We ran DFT-HSE06 on SnLaSbO₆ [P-31c] and found that its computed bandgap energy is 5.1 eV.
We ran DFT-HSE06 on SnTe3 [P4/mmm] and found that its computed bandgap energy is 0.0 eV.
We ran AM05 on Ni₂Sc [Fd-3m] (pressure: 10 GPa) and found that its computed bandgap energy is 0.0 eV.
When ZnNiCoZr [F222] (+3% equibiaxial strain in (110)) is calculated with DFT-PBEsol (remark: doubtful: it relaxed to a cell whose proportions differ from the given one's by over 8%), the computed bandgap energy is 0.0 eV.
We ran HSE06+D3(BJ) on C₇H₈O₂Te [P-1] (pressure: 4 GPa) and found that its computed bandgap energy is 2.3 eV.
We ran DD-RSH-CAM on V₂LuLaO₈ [I-4m2] (-2.4% equibiaxial strain in (100)) and found that its computed bandgap energy is 5.9 eV.
We ran DFT-PBEsol on Mg2HgSe2Te [Cmc21] and found that its computed bandgap energy is 1.2 eV.
We ran SCAN on Al₅P₂Bi₃ [Imm2] and found that its computed bandgap energy is 0.2 eV.
We ran HSEsol on ferrocene (C₁₀H₁₀Fe) [P2₁/c] (pressure: 2 GPa) and found that its computed bandgap energy is 4.9 eV.
When AgCs₅O₂Te [P4/mmm] is calculated with evGW0@r²SCAN, the computed bandgap energy is 2.3 eV.
We ran DFT-HSE06 on InHf₂N [R-3m] (+2% uniaxial deformation along [11-20]) and found that its computed bandgap energy is 0.0 eV.
We ran DFT-HSE06 on WRe3P6Sb2 [Cm] and found that its computed bandgap energy is 0.0 eV.
We ran PBE0-1/3 on Mg2AuInS4 [I-42m] (+3% biaxial strain in the (001) plane) and found that its computed bandgap energy is 3.4 eV.
When La₄N₂O₃ [C2/m] (+2.4% equibiaxial strain in (001)) is calculated with DFT-HSE06, the computed bandgap energy is 2.8 eV.
We ran DFT-PBEsol on Pd4FeNi4 [I4/mmm] and found that its computed bandgap energy is 0.0 eV.
When CuAu₂SbS₄ [I-42m] (at the lattice parameters of Ag₂CuSbS₄) is calculated with HSE12, the computed bandgap energy is 0.0 eV.